Formula  Method  Shortest interfacial contact distance [Å]  Potential step due to the interface dipole [eV]
film of Ho(0001) on Ba3V2O8(0001)  r2SCAN+rVV10  2.19  2.63
film of NiAl(110) on CaIn2P2(10-10)  r2SCAN+rVV10  2.64  1.24